Simulation summary

| formula | system | method | remark | result |
|---|---|---|---|---|
| ZnO(10-10) (wurtzite, clean surface) | N atom (in C2H6N; bonded to 2 C, and to 2 Zn of the surface) of the adsorbed product of the step SiH(NMe2)3 → SiH(NMe2)2* + NMe2*, coverage 0.75 per nm² | PBEsol ΔSCF on r2SCAN+rVV10 geometries | its lab check passed, but had no case like this; the product may have lower forms | BE(N 1s) relative to E$_{vac}$ of the surface prior to adsorption (single-line experimental calibration) 403.13 eV |
| H-covered Ru(0001) (θ = 1 ML, fcc sites) | N atom (in C8H23N2Si; bonded to 2 C and Si) of reacted SiH2(NEt2)2 (turned into C8H23N2Si (with H from the slab, on Ru)), coverage 0.63 per nm² | r2SCAN ΔSCF on r2SCAN+rVV10 geometries | its lab check passed, but had no case like this; other products may be lower | N 1s core-level binding energy (CLBE, Fermi-level reference, aligned to one measured peak) 398.54 eV |
| β-Si$_3$N$_4$(0001) termination carrying 6.0 NH$_2$ + 6.0 NH per nm² | surface N atom (bonded to H and Si, and to Zr of the adsorbate; accepting an H bond from N; 0.1 Å above the adsorbate-free surface's top heavy atom) beside the adsorbed product of the step N-Zr(NEtMe)3* + NH3 → N-Zr(NH2)(NEtMe)2* + HNEtMe (earlier: Zr(NEtMe)4 binds at N-H and loses NEtMe as HNEtMe), coverage 0.67 per nm² | HSE06 ΔSCF on r2SCAN+rVV10 geometries | its lab check passed, but had no case like this; the product may have lower forms | BE(N 1s) relative to E$_{vac}$ of the surface prior to adsorption (single-line experimental calibration) 400.20 eV; N 1s binding energy shift relative to the substrate peak -0.24 eV |
| TiN(111)/orthorhombic Hf$_{0.5}$Zr$_{0.5}$O$_2$/TiN(111) stack with 5.6 additional O atoms per nm² | N atom (bonded to 3 Ti at 2.07 to 2.24 Å and 2 Hf at 2.09 to 2.23 Å; 0.0 Å from the defect's centre; 1.5 Å outside the electrode's outer plane that the polarization points towards) at an O vacancy (1.5 Å outside the electrode's outer plane that the polarization points towards) in a stack | r2SCAN ΔSCF | atoms' shifts narrowly missed their lab check; one small model of the interface; the oxide has a head-to-head domain wall; includes a wider rearrangement of the stack; atoms move off their sites | N 1s XPS peak position in binding energy (E$_F$ = 0, calibrated to one measured peak) 397.19 eV; E$_B$(N 1s) − mean E$_B$(N 1s, defect-free electrode interior) 0.22 eV |
| α-cristobalite SiO$_2$(101) surface with 2.4 OSi(CH3)3 and 2.4 OH groups per nm² | N atom (in a molecule with no bond to the surface; bonded to 2 C; accepting an H bond from O) of intact adsorbed imidazole, coverage 0.61 per nm² | r2SCAN ΔSCF on r2SCAN+rVV10 geometries | its lab check passed, but had no case like this; one of several forms of this termination | BE(N 1s) relative to E$_{vac}$ of the surface prior to adsorption (single-line experimental calibration) 403.92 eV |
| InGaZnO$_4$ (amorphous, 6.9 surface OH per nm²) | N atom (in C4H12N2Zr; bonded to 2 C and Zr) of the adsorbed product of the step O-H* + O-Zr(NMe2)3* → (O)2Zr(NMe2)2* + HNMe2 (earlier: Zr(NMe2)4 binds at O-H and loses NMe2 as HNMe2), coverage 0.86 per nm² | PBEsol ΔSCF on r2SCAN+rVV10 geometries | its lab check passed, but had no case like this; one small patch, and a learned potential made the glass; the surface is metastable, as it has a lower form; the product may have lower forms | BE(N 1s) relative to E$_{vac}$ of the surface prior to adsorption (single-line experimental calibration) 402.37 eV |
| bare cubic TaN(100), distorted | surface N atom (bonded to 5 Ta, and to W of the adsorbate; 0.6 Å below the adsorbate-free surface's top heavy atom) beside intact adsorbed WCl5, coverage 0.65 per nm² | RPBE ΔSCF on r2SCAN+rVV10 geometries | its lab check passed, but had no case like this; the thin slab distorts; the surface is metastable, as it has a lower form; the slab is probably too thin, so it may be 0.4 eV off | N 1s core-level binding energy (CLBE, Fermi-level reference, aligned to one measured peak) 398.04 eV; N 1s binding energy shift relative to the substrate peak -0.41 eV |
| bare Pt(111) slab | N atom (in NH2; bonded to 2 H, and to 2 Pt of the surface) of the adsorbed product of the step NH3 → NH2* + H* (NH3 dissociates at a bond to H), coverage 0.94 per nm² | RPBE ΔSCF on r2SCAN+rVV10 geometries | the program warned about the relaxation's electronic state; the product may have lower forms | N 1s core-level binding energy (CLBE, Fermi-level reference, aligned to one measured peak) 398.40 eV |